Computed values

Q: What does r2SCAN+rVV10 give for Li2S·5H2O (Cmcm)?
A: The electron mass within layers is 0.43 m_e, the electron density of states mass is 0.46 m_e, the effective density of conduction states at 300 K is 7.9e+18 per cm³, the distance to the next conduction band is 1.34 eV, the hole mass is 7.3 m_e and the hole mass within layers is 5.4 m_e.

Task: estimate the r2SCAN+rVV10 result for Bi1 Cl7 Tl4 (C2/m, no. 12).
Answer: electron mass within layers 0.21 m_e, electron density of states mass 3.2 m_e, effective density of conduction states at 300 K 1.4e+20 per cm³, distance to the next conduction band 1.19 eV, hole mass 1.6 m_e and hole mass within layers 1.5 m_e

Q: What does r2SCAN+U+rVV10 give for F7 Mn2 (C2/c, no. 15)?
A: The electron mass within layers is 0.62 m_e, the electron density of states mass is 7.3 m_e, the effective density of conduction states at 300 K is 4.9e+20 per cm³, the distance to the next conduction band of its spin is 0.48 eV, the hole mass is 1.2 m_e and the hole mass within layers is 0.78 m_e.

Q: What does r2SCAN+rVV10 give for KNH2 (P21/m)?
A: The electron mass within layers is 0.45 m_e, the electron density of states mass is 0.45 m_e, the effective density of conduction states at 300 K is 7.6e+18 per cm³, the distance to the next conduction band is 1.77 eV, the hole mass is 1.9 m_e and the hole mass within layers is 1.3 m_e.